First-principles data

| compound | space group | system | theory | remark | result |
|---|---|---|---|---|---|
| ilmenite-type MgSnO3 | R-3 | - | HSE06 | - | lowest q = 0 optical phonon frequency ν_opt (minus sign if imaginary) 160.1 cm^-1 |
| C2BiO3 | C2/m | -0.8% biaxial strain in the (100) plane | HSE06+D3 | - | lowest q = 0 optical phonon frequency ν_opt (minus sign if imaginary) 66.03 cm^-1 |
| VNbMo6 | Amm2 | - | PBEsol | - | lowest q = 0 optical phonon frequency ν_opt (minus sign if imaginary) 178.5 cm^-1; total EPC strength λ 0.277; electronic MFP λe (T = 300 K) 16.08 nm |
| MgLi2SnSe3Te | Cm | - | r2SCAN | - | lowest q = 0 optical phonon frequency ν_opt (minus sign if imaginary) 60.50 cm^-1 |
| Ni3Sn | P63/mmc | -0.8% biaxial strain in the (0001) plane | PBEsol | - | lowest q = 0 optical phonon frequency ν_opt (minus sign if imaginary) 107.2 cm^-1 |
| CuGeP₂ | I4̄2d | biaxially strained by +2% in the (001) plane, cell otherwise fixed | PET-OMat-S (machine-learned potential) | - | lowest q = 0 optical phonon frequency ν_opt (minus sign if imaginary) 100.3 cm^-1 |
| caesium tantalate | Cmmm | - | SevenNet-0+D3(BJ) (machine-learned potential) | - | lowest q = 0 optical phonon frequency ν_opt (minus sign if imaginary) -157.9 cm^-1 |
| MgCaZn₃Se₅ | Imm2 | - | r2SCAN | - | lowest q = 0 optical phonon frequency ν_opt (minus sign if imaginary) 25.70 cm^-1; mean electronic dielectric constant ε∞ 5.338; orientationally averaged refractive index in the long-wavelength limit 2.310 |
| Cu2Ag3 | C2/m | - | HSE06 | doubtful: it relaxed to a cell whose proportions differ from the given one's by over 8% | lowest q = 0 optical phonon frequency ν_opt (minus sign if imaginary) 91.90 cm^-1 |
| TiVCo₂P₂ | P4̄m2 | - | PBEsol | - | lowest q = 0 optical phonon frequency ν_opt (minus sign if imaginary) 193.1 cm^-1 |
| BeCd₄Se₂Te₃ | Cm | - | PBEsol | - | lowest q = 0 optical phonon frequency ν_opt (minus sign if imaginary) 29.93 cm^-1 |
| AgSbS | C2/m | at 6 GPa | LDA | - | lowest q = 0 optical phonon frequency ν_opt (minus sign if imaginary) 55.01 cm^-1 |
| SrRhGa | P4/nmm | biaxially strained by +0.75% in the (001) plane | HSE06 | - | lowest q = 0 optical phonon frequency ν_opt (minus sign if imaginary) 91.42 cm^-1 |
| SrAlGaB₂O₇ | R3 | biaxially strained by -3% in the (0001) plane | PBEsol | - | lowest q = 0 optical phonon frequency ν_opt (minus sign if imaginary) -51.66 cm^-1 |
| MoSi2-type Au2Al | I4/mmm | +0.5% biaxial strain in the (001) plane | PBEsol | - | lowest q = 0 optical phonon frequency ν_opt (minus sign if imaginary) 92.69 cm^-1 |
| NiPdIn₄ | P4/mmm | - | PET-OMat-S (machine-learned potential) | - | lowest q = 0 optical phonon frequency ν_opt (minus sign if imaginary) 77.32 cm^-1 |
| NaK2I3 | I4/mmm | - | r2SCAN | - | lowest q = 0 optical phonon frequency ν_opt (minus sign if imaginary) 28.27 cm^-1; mean electronic dielectric constant ε∞ 2.849; orientationally averaged refractive index in the long-wavelength limit 1.688; birefringence (ne − no) -0.002 |
| RbNa₂BN₂ | I4/mmm | - | PBEsol+D3(BJ) | - | lowest q = 0 optical phonon frequency ν_opt (minus sign if imaginary) 101.0 cm^-1 |
| Sr₄ZnS₅ | I4/mmm | - | PBEsol | - | lowest q = 0 optical phonon frequency ν_opt (minus sign if imaginary) -165.8 cm^-1; mean electronic dielectric constant ε∞ 5.879; orientationally averaged refractive index in the long-wavelength limit 2.425; birefringence (ne − no) -0.034 |
| Mg₂Hg₂SSe₃ | P3m1 | biaxially strained by -1% in the (101̄0) plane | HSE06 | - | lowest q = 0 optical phonon frequency ν_opt (minus sign if imaginary) 21.52 cm^-1 |
| Mg2CoSn | P63/mmc | -1% uniaxial strain along [11-20] | PBEsol | - | lowest q = 0 optical phonon frequency ν_opt (minus sign if imaginary) 82.42 cm^-1 |
| ZrTiMoLi | F-43m | - | PET-MAD-S 1.6 (machine-learned potential) | - | lowest q = 0 optical phonon frequency ν_opt (minus sign if imaginary) 170.4 cm^-1 |
| Cu₄Sn₂Se₃STe₂ | P1 | - | r2SCAN | - | lowest q = 0 optical phonon frequency ν_opt (minus sign if imaginary) 37.29 cm^-1 |
| VNi3Se4 | P-43m | - | HSE06 | doubtful: the run may have ended in a false, metastable or unconverged electronic or spin state | lowest q = 0 optical phonon frequency ν_opt (minus sign if imaginary) -525.9 cm^-1 |
| CsVS₂ | C2/c | -3% axial strain in the [010] direction | SevenNet-l3i5 (machine-learned potential) | - | lowest q = 0 optical phonon frequency ν_opt (minus sign if imaginary) 35.28 cm^-1 |
| SnGeO2 | P4mm | -4.5% biaxial strain in the (001) plane, other dimensions held | rVV10 | doubtful | lowest q = 0 optical phonon frequency ν_opt (minus sign if imaginary) 121.5 cm^-1 |
| Cd6S5Se | R3m | - | Stillinger-Weber (force field) | - | lowest q = 0 optical phonon frequency ν_opt (minus sign if imaginary) 42.47 cm^-1 |
| MgSi₂O₅ | Cmcm | - | PET-MAD-S 1.6 (machine-learned potential) | - | lowest q = 0 optical phonon frequency ν_opt (minus sign if imaginary) 160.2 cm^-1 |
| CaCu₂Se₂ | P3̄m1 | - | r2SCAN | - | lowest q = 0 optical phonon frequency ν_opt (minus sign if imaginary) 50.27 cm^-1 |
| SrSnS₂ | P4/mmm | same cell size and shape as CaSnS₂ | r2SCAN | - | lowest q = 0 optical phonon frequency ν_opt (minus sign if imaginary) -110.6 cm^-1 |
| BaNi3 | R-3m | +2% uniaxial strain along [0001] | PBEsol | - | lowest q = 0 optical phonon frequency ν_opt (minus sign if imaginary) 46.75 cm^-1 |
| tungsten digermanide | I4/mmm | -0.5% axial strain in the [110] direction | PBEsol | - | lowest q = 0 optical phonon frequency ν_opt (minus sign if imaginary) 170.5 cm^-1 |